Simulation summary

r2SCAN+D4 run on orthorhombic H2SiO (Cmcm) finished: density = 1.61 g/cm³, energy above competing phases = 62 meV/atom